1. substitutional Sn at the Co site 3.0 Å below the Co/Si-terminated CoSi(100) surface: RPBE on rescaled rev-vdW-DF2 geometries (remark: the same calculation in rev-vdW-DF2 missed its lab check on pure metals; the clean slab may be magnetic; metastable, as a structure with a displaced host atom lies over 1 eV lower) substitution energy (Sn taken from solid α-Sn, Co returned to ferromagnetic solid Co) 3.99 eV
2. quartz (SiO<sub>2</sub>) (space group #154), N–Cu defect pair (N<sub>O</sub>–Cu<sub>i</sub>), charge +1, spin 1/2, about C1 symmetry, nucleus: O with 2 Si at 1.63 to 1.67 Å and 1 Cu at 2.31 Å, 2.31 Å from the atom with the most spin: DFT-HSE06 atomic p spin population ρ<sub>p</sub> (PAW sphere) 0.034 electrons
3. free-standing (-101) slab of monoclinic (P21/c) Hf<sub>0.5</sub>Zr<sub>0.5</sub>O<sub>2</sub> with 8 cation layers, Hf and Zr alternating plane by plane, 3 surface O swapped one-for-one for NH on each side of a cell of area 35 Å²: r²SCAN+rVV10 (remark: not checked against measurements) cation layer 1–2 spacing change vs. bulk (layer 1 at surface, avg. of both sides) -20.7 %, cation layer 2–3 spacing change vs. bulk (layer 1 at surface, avg. of both sides) 2.2 %, cation layer 3–4 spacing change vs. bulk (layer 1 at surface, avg. of both sides) 1.6 %, cation layer 4–5 spacing change vs. bulk (layer 1 at surface, avg. of both sides) 0.9 %
4. gas-phase ligand exchange between Ni(TMEDA)Cl<sub>2</sub> and SiH<sub>2</sub>Cl<sub>2</sub> to give NiH(TMEDA)Cl and SiHCl<sub>3</sub>, tmeda: tetramethylethylenediamine: PBE0-D3(BJ)//ωB97X-D3(BJ) (remark: not checked against measurements; a ground state's spin is unsure) heat of reaction ΔH at 298 K 75.3 kJ mol⁻¹
5. amorphous Al<sub>2</sub>O<sub>3</sub> with 7.2 OH per 100 Å² of surface, reaction [C2F3O2]* + MoO2Cl2 → Cl* + [C2F3O2]MoO2Cl* at a full inhibitor layer of CF3COOH (bound by CF3COOH + OH* → C2O2F3* + H2O; 3.6 per nm²), slab cell with a surface area of 1.11 nm²: r²SCAN+rVV10 (remark: one patch of a glass that a learned potential made; the slab has a lower form) reacting Mo-O distance at the transition state 2.26 Å, reacting Cl-Al distance at the transition state 2.42 Å, reacting Mo-Cl distance at the transition state 2.55 Å, reacting O-Al distance at the transition state 2.36 Å
6. Ru(0001) (clean surface), reaction Ru(tmm)(CO)3 → Ru(tmm)(CO)2* + CO* (Ru(tmm)(CO)3 = tricarbonyl(trimethylenemethane)ruthenium) at a full inhibitor layer of pyridine (bound by pyridine → pyridine*; 2.5 per nm²), less one molecule per cell,, slab cell with a surface area of 1.57 nm²: r²SCAN+rVV10 shorter active Ru-C distance in the transition state 2.02 Å, reacting Ru-C distance at the transition state (longer of two) 2.54 Å, d(Ru–Ru) of the reacting atoms at the TS 2.65 Å
7. F_i defect in amorphous In-Ga-Zn oxide, cation ratio In:Ga:Zn = 4:1:1, fluoride bridging three In atoms when the charge is -1, In–F bonds 2.16 Å, 2.26 Å and 2.38 Å long, E<sub>F</sub> at the conduction band bottom, F chemical potential taken from ½F<sub>2</sub>: HISS (remark: a learned potential made the glass; not checked against measurements; one site in one model) defect formation energy, q = -1 -3.38 eV
8. amorphous In-Ga-Zn oxide (In:Ga:Zn = 1:2:1), Ga atom (with a share of the trapped electrons; neighbours O at 1.85, 1.92 and 1.97 Å; nearest metal Zn at 2.44 Å; 1.44 Å from the defect) at an O vacancy holding one H (charge -1; as H on metal; the missing O was bonded to 3 Ga; nearest metals Ga at 1.4 Å, Zn at 2.0 Å, Ga at 2.3 Å, Zn at 3.0 Å and Ga at 3.2 Å): r²SCAN ΔSCF (remark: not checked against measurements; a learned potential made the glass; metals trap two of the electrons, and in HSE06 such forms are almost never as stable as charge +1; without the cell's charged background, about 0.2 eV higher per unit of positive charge) Ga 2p core-level shift (CLS) from the mean Ga binding energy in the pristine film -0.57 eV
9. pseudomorphic Ni/Zn(0001): DFT-PBEsol (remark: the same calculation in r2SCAN+rVV10 missed its lab check on wetting) formation energy per atom of monolayer 1 relative to the unstrained bulk metal (negative = wetting) 0.57 eV, ΔE per atom for adding monolayer 2 from unstrained bulk metal 0.13 eV, ΔE per atom for adding monolayer 3 from unstrained bulk metal 0.07 eV, Δγ = (E<sub>ML</sub>/sub − E<sub>sub</sub> − N E<sub>bulk</sub>)/A 1.55 J m-2, first-layer binding energy per atom with respect to isolated gas-phase atoms (positive if bound) 4.89 eV, burial energy per atom of the first monolayer, below the substrate's top layer -0.77 eV
10. amorphous 5:1:3 indium-gallium-zinc oxide, Zn atom (bonded to 4 O; 2.37 Å from the defect) at interstitial H (charge +1; as a hydroxyl; nearest metals Zn at 2.4 Å, In at 2.5 Å, In at 2.8 Å, In at 3.0 Å and In at 3.1 Å): DFT-r2SCAN (remark: not checked against measurements; a learned potential made the glass; without the cell's charged background, about 0.2 eV higher per unit of positive charge; with the core hole its sign may differ) Zn 1s BE shift (initial state only) vs. mean Zn BE of the defect-free film -0.27 eV, initial-state Zn 1s core-level binding energy shift relative to the same atom in the defect-free structure 0.13 eV
11. pair of neutral Br and Pd atoms in vacuum, lowest electronic state found, relative to the separated-atom limit: scalar-relativistic LDA (remark: not checked against measurements) potential energy of interaction with the atoms 0.3 Å apart 9791.4 eV, potential energy of interaction with the atoms 0.35 Å apart 6576.9 eV, potential energy of interaction with the atoms 0.4 Å apart 4648.3 eV, potential energy of interaction with the atoms 0.45 Å apart 3302.9 eV, potential energy of interaction with the atoms 0.5 Å apart 2351.9 eV, potential energy of interaction with the atoms 0.6 Å apart 1289.5 eV
12. the reaction CH2C* → CHC* + H* on Rh(111): rev-vdW-DF2 (remark: this method missed its lab check) E<sub>TS</sub> − E<sub>IS</sub>, with the adsorbed reactant as initial state 1.20 eV
13. amorphous In<sub>3</sub>GaZn<sub>2</sub>O<sub>8</sub> capped with amorphous Al<sub>2</sub>O<sub>3</sub>, O atom (bonded to 1 H at 1.00 Å, 1 Al at 2.04 Å and 2 In at 2.16 to 2.48 Å; bonded to the added H; 0.7 Å into the amorphous In3GaZn2O8 from the interface) at an O vacancy with added 2 H (charge +3; spin moment 1 μB; 1.9 Å into the amorphous In3GaZn2O8 from the interface) in a stack: HSE06 ΔSCF (remark: atoms' shifts narrowly missed their lab check; one small model of the interface; the mean of any spin-split line; includes a wider rearrangement of the stack; the passivant doesn't stay bonded at the defect) defect-induced shift in the O 1s binding energy of the same atom 2.09 eV
14. (11-20)-plane 180° domain wall of wz-AlP, armchair-oriented inversion boundary: r²SCAN+rVV10 Al mean bond length (domain interior) 2.368 Å, average aluminum bond length at the domain wall 2.362 Å, average bond distance around Al in the transition state of domain-wall migration 2.354 Å
15. clean RuAl(110) surface, F atom (bonded to Al and Ru of the surface; one of 2 alike) of reacted CF3 (split into CF (on Ru) and 2 × F (on Al and Ru)), adsorbate coverage of 1.00 per nm²: r²SCAN ΔSCF on r²SCAN+rVV10 geometries (remark: not checked against measurements; other products may be lower) F 1s binding energy shift relative to F bonded to H in gas-phase HF (work function of the adsorbate-free surface added) -5.27 eV, initial-state contribution to the fluorine 1s chemical shift from fluorine bonded to hydrogen in HF vapour, corrected by adding the adsorbate-free substrate's work function 0.08 eV, F 1s BE shift due to final-state effects, referenced to F bound to H in HF vapor (WF of the adsorbate-free surface added to the BE) -5.35 eV
16. polar orthorhombic (Pca21) ZrO2 with Ca on 3.12% of the cation sites and compensating vacancies on 1.56% of the O sites, stress-free, one quasi-random Zr31CaO63 cell, single domain, axis 1 the long one and 3 along the polarization as counted from fluorite: DFT (LDA) (remark: not checked against measurements) C11 384 GPa, C22 380 GPa, C33 371 GPa, C23 132 GPa, C13 131 GPa, C12 163 GPa
17. SiH/NiSi(111), Ni/Si-terminated surface, lateral cell area: 1.16 nm²: rev-vdW-DF2 (remark: not checked against measurements; lies above a mixture of thinner and denser layers in rev-vdW-DF2) E<sub>f</sub> per adsorbate at 3.5 nm⁻² (average, referenced to SiH<sub>4</sub>(g) and H<sub>2</sub>(g)) -0.73 eV, E<sub>f</sub> per adsorbate at 5.2 nm⁻² (average, referenced to SiH<sub>4</sub>(g) and H<sub>2</sub>(g)) -0.57 eV
18. Cu(100), with half a layer of Cl in fourfold hollows (c(2×2)), reaction H2 → H* + H* (on the surface's metal atoms), slab cell with a surface area of 1.01 nm²: rev-vdW-DF2//r²SCAN+rVV10 (remark: r2SCAN+rVV10 missed its lab check on barriers) activation barrier relative to the adsorbed state 1.70 eV, ΔE‡ relative to the separated reactants 1.65 eV
19. dissociative (e,2e) ionization of gas-phase Pt(CO)<sub>4</sub> to CO⁺ and neutral Pt(CO)<sub>3</sub>: r²SCAN-D4//ωB97X-D3(BJ) (remark: not checked against measurements) thermodynamic threshold (T = 0 K) 14.65 eV
20. reaction Al(CH3CH(CH2)CH3)3* + Co(tmeda)Cl2* → Al(CH3CH(CH2)CH3)3Cl* + Co(tmeda)Cl* on Al/Co-terminated CoAl(110), tmeda: tetramethylethylenediamine: optB88-vdW//rev-vdW-DF2 (remark: this method puts whole depositions too far uphill) energy change of the surface reaction, each species adsorbed on its own -0.57 eV
21. homogeneous gas reaction NbBr<sub>5</sub> + H → NbBr<sub>4</sub> + HBr (abstraction by H): ωB97X-D3(BJ) Hirshfeld charge of Nb in the first product 0.55 e, H-Br bond length in the second product (bond formed by the reaction) 1.42 Å, MBO of the newly formed H–Br bond in product 2 0.99
22. additional Zn atom in organosilicate glass (SiCOH) with a 25% fraction of CH<sub>2</sub> bridging groups, q = +2, midgap Fermi level, mean over the most stable site in each supercell: DFT-r2SCAN (remark: not checked against measurements; the glass is a bond-switching model) solution energy relative to bulk Zn 4.13 eV, solution energy referenced to the isolated Zn atom 2.65 eV
23. Ta adatom on Al/Ta-terminated D022 Al3Ta(112), ideal bulk termination: RPBE + transition-state theory with r²SCAN vibrations (remark: the same calculation in r2SCAN missed its lab check on pure metals' adatoms; its lowest form is Ta on Al's site plus Al adatom; a lower path may exist; uses lower magnetic states in which it wasn't relaxed) log10 of the single-defect diffusivity in the [11-1] direction in cm² s⁻¹ at 300 °C -20.0, base-10 logarithm of the surface mass-transport coefficient δD in cm³ s⁻¹ in the [11-1] direction at 100 °C, stoichiometric material -56.4, base-10 logarithm of the surface mass-transport coefficient δD in cm³ s⁻¹ in the [11-1] direction at 300 °C, stoichiometric material -39.9, base-10 logarithm of the surface mass-transport coefficient δD in cm³ s⁻¹ in the [11-1] direction at 400 °C, stoichiometric material -35.3
24. Si dangling bond (backed by three Si) with added H near the interface of HfO2/SiO2 on Si(001) (model 2), in the silicon, 0.8 Å away from interface 1 with SiO<sub>2</sub>, top (001) face: DFT-HSE06 (remark: one site in one model; a lower structure may be missing; this method missed its lab check) reaction energy ΔE for passivation with a reservoir of H<sub>2</sub> molecules (Fermi level in the middle of the silicon band gap, negative when exothermic) -1.18 eV